DFT results

Ti3NiPt3Bi4 (Cm)
functional: r2SCAN
CBM effective mass: 0.44 mₑ

Sn2NiF6 (P-3, #147), sheet, 1 ML
functional: HISS
CBM effective mass: 0.88 mₑ